tetragonal Ca2Pt4Zn3Ga (P-4m2), neutral vacancy on the platinum sublattice (VPt) (site 2 of 3), calculated in a cell of 30 atoms / MS0 / density of states within about 0.4 eV of the Fermi energy: 0.338 states/eV per atom